Computed values

Crystal; Symmetry; System; Method; Calculated largest spacing between adjacent energy levels near the Fermi level [eV]; Calculated HOMO-LUMO gap [eV]; net spin magnetization integrated over the cell [μB]; Maximum local spin moment [μB]
CsNaHgS2; Cmme; In substituting for Hg, 1 in 6; DFT-HSE06; 1.541; 1.034; 1; 0.251